DFT results

| Compound | System | Method | Remark | Result |
|---|---|---|---|---|
| (100) face of Si0.5Ge0.5 with a dimer reconstruction of 2×1 periodicity and one chemisorbed chlorine per dimer atom | one impact of a neutral 25 eV Kr atom, normal incidence, impact parameter 0.53 Å to Cl (2.0 Å above the top) and 1.22 Å to Ge (at the top), slab at 0 K, depths below the host's highest atom, negative above it | r2SCAN molecular dynamics | one trajectory, not a mean | kinetic energy of the substrate at t = 1.3 fs 0.00 eV; kinetic energy of the substrate at t = 9.8 fs 0.00 eV; kinetic energy of the substrate at t = 18.5 fs 0.02 eV; kinetic energy of the substrate at t = 27.5 fs 0.71 eV; kinetic energy of the substrate at t = 33.7 fs 3.65 eV; kinetic energy of the substrate at t = 41.1 fs 6.57 eV |
| clean (110) surface of tungsten | one impact of a neutral 50 eV Ar atom, incidence angle 30° from the surface normal, impact parameters 1.73 and 0.96 Å to two top-layer W atoms, slab at 0 K, depth measured from the topmost host atom, positive inward | r2SCAN molecular dynamics | one trajectory, not a mean | kinetic energy of the substrate at t = 0.8 fs 0.00 eV; kinetic energy of the substrate at t = 5 fs 0.00 eV; kinetic energy of the substrate at t = 9.2 fs 0.00 eV; kinetic energy of the substrate at t = 13.4 fs 0.00 eV; kinetic energy of the substrate at t = 17.6 fs 0.00 eV; kinetic energy of the substrate at t = 21.9 fs 0.03 eV |
| surface obtained by adding 13.5 F atoms per nm² to pristine Si(100) with tilted dimers in p(2×2) order | one impact of a neutral 25 eV Kr atom, normally incident, aimed 0.72 Å from F at height 1.0 Å and 1.81 Å from Si at depth 0.2 Å, substrate temperature 0 K, depths relative to the highest substrate atom, negative above it | r2SCAN molecular dynamics | the total energy wasn't well conserved; one trajectory, not a mean | kinetic energy of the substrate at t = 1.3 fs 0.00 eV; kinetic energy of the substrate at t = 9.8 fs 0.00 eV; kinetic energy of the substrate at t = 18.5 fs 0.07 eV; kinetic energy of the substrate at t = 27.7 fs 2.09 eV; kinetic energy of the substrate at t = 29.8 fs 3.23 eV; kinetic energy of the substrate at t = 40.2 fs 10.41 eV |
| hydroxylated monoclinic HfO2(-111), 2.3 terminal and 2.3 bridging OH groups per square nanometre, after 3.1 OH-to-chlorine exchanges per square nanometre | one impact of a neutral 50 eV Ar atom, normal incidence, aimed 0.1 Å from the highest Hf atom, on a line passing 1.87 Å from O at the top and 0.10 Å from Hf 1.0 Å below the top, slab at 0 K, depth measured below the host's highest atom, negative above it | r2SCAN molecular dynamics | the pseudopotentials make the closest collision's repulsion too high; the total energy wasn't well conserved; one trajectory, not a mean | kinetic energy of the substrate at t = 416.9 fs 8.51 eV |
| α-cristobalite SiO2(101) with 4.9 single silanols per nm², after adding 2.5 HCl per nm² | one impact of a neutral 25 eV Ar atom, incident along the normal, aimed at a point 0.1 Å from the highest Si atom, on a line that passes 1.16 Å from H 0.5 Å above the top and 0.81 Å from O 0.1 Å below the top, slab at 0 K, depths below the host's highest atom, negative above it | r2SCAN molecular dynamics | the total energy wasn't well conserved; one trajectory, not a mean | kinetic energy of the substrate at t = 346 fs 4.66 eV; kinetic energy of the substrate at t = 508 fs 2.73 eV |
| initially bare Cu(111), after adding 9.1 Cl per nm² | one impact of a neutral 15 eV Ar atom, incident along the normal, aimed at a point 0.1 Å from the highest atom, which is Cl, on a line that passes 0.11 Å from Cl 1.6 Å above the top and 1.10 Å from Cu 0.4 Å below the top, slab at 0 K, depths below the host's highest atom, negative above it | r2SCAN molecular dynamics | one trajectory, not a mean | kinetic energy of the substrate at t = 1.3 fs 0.00 eV; kinetic energy of the substrate at t = 8.9 fs 0.00 eV; kinetic energy of the substrate at t = 16.7 fs 0.02 eV; kinetic energy of the substrate at t = 25.1 fs 0.91 eV; kinetic energy of the substrate at t = 29.5 fs 2.96 eV; kinetic energy of the substrate at t = 58.3 fs 8.72 eV |
| initially bare TiN(100), after 11.2 exchanges per nm² of N for 2 O | one impact of a neutral 25 eV Ar atom, incident along the normal, aimed at a point 0.1 Å from the highest Ti atom, on a line that passes 0.10 Å from Ti at the top and 1.69 Å from O 0.4 Å above the top, slab at 0 K, depths below the host's highest atom, negative above it | r2SCAN molecular dynamics | one trajectory, not a mean | kinetic energy of the substrate at t = 46.7 fs 10.90 eV; kinetic energy of the substrate at t = 63.4 fs 9.19 eV; kinetic energy of the substrate at t = 81.5 fs 8.65 eV; kinetic energy of the substrate at t = 98.3 fs 8.55 eV; kinetic energy of the substrate at t = 138.9 fs 7.52 eV; kinetic energy of the substrate at t = 517.2 fs 4.67 eV |
| β-Si3N4(0001) with 6.0 NH2 and 6.0 NH per nm², following addition of 2.7 HCl per nm² | one impact of a neutral 25 eV Ar atom, incident normal to the surface, aimed at a point 0.1 Å from the highest Si atom, on a line 1.66 Å from H 4.3 Å above the top and 1.73 Å from N 3.3 Å above the top, slab at 0 K, depths below the host's highest atom, with negative values above it | r2SCAN molecular dynamics | the total energy wasn't well conserved; one trajectory, not a mean | kinetic energy of the substrate at t = 37.7 fs 2.22 eV; kinetic energy of the substrate at t = 44.3 fs 1.76 eV; kinetic energy of the substrate at t = 54.4 fs 5.69 eV; kinetic energy of the substrate at t = 71.3 fs 10.62 eV; kinetic energy of the substrate at t = 137.3 fs 9.01 eV; kinetic energy of the substrate at t = 242 fs 6.81 eV |
| bare a-InGaZnO4 | one impact of a neutral 5 eV H atom, normal incidence, aimed 0.1 Å from the highest In atom, on a line passing 1.69 Å from O at the top and 0.10 Å from In 1.2 Å below the top, slab at 0 K, depth measured below the host's highest atom, negative above it | r2SCAN molecular dynamics | one trajectory, not a mean; a learned potential made the glass | kinetic energy of the substrate at t = 0.3 fs 0.00 eV; kinetic energy of the substrate at t = 2.3 fs 0.00 eV; kinetic energy of the substrate at t = 4.3 fs 0.00 eV; kinetic energy of the substrate at t = 6.4 fs 0.00 eV; kinetic energy of the substrate at t = 8.6 fs 0.06 eV; kinetic energy of the substrate at t = 10.2 fs 0.19 eV |
| free monolayer of h-BN | one impact of a neutral 5 eV H atom, incident along the normal, aimed at a point 0.1 Å from the highest B atom, on a line that passes 0.10 Å from B at the top and 1.38 Å from N at the top, slab at 0 K, depths below the host's highest atom, negative above it | r2SCAN molecular dynamics | one trajectory, not a mean | kinetic energy of the substrate at t = 12.7 fs 0.52 eV; kinetic energy of the substrate at t = 14.9 fs 0.43 eV; kinetic energy of the substrate at t = 55.1 fs 0.43 eV |
| reconstructed F-terminated a-Al2O3 surface | one impact of a neutral 35 eV Ar atom, normal incidence, aimed at a point 0.1 Å from the middle of the widest gap between the top atoms, trajectory passing 0.39 Å from Al 1.4 Å below the top and 1.55 Å from O 0.9 Å below the top, slab at 0 K, depth measured down from the host's highest atom, negative above it | r2SCAN molecular dynamics | one trajectory, not a mean; a learned potential made the glass | kinetic energy of the substrate at t = 1 fs 0.00 eV; kinetic energy of the substrate at t = 6 fs 0.00 eV; kinetic energy of the substrate at t = 11 fs 0.01 eV; kinetic energy of the substrate at t = 16 fs 0.12 eV; kinetic energy of the substrate at t = 22.4 fs 6.29 eV; kinetic energy of the substrate at t = 43.4 fs 15.70 eV |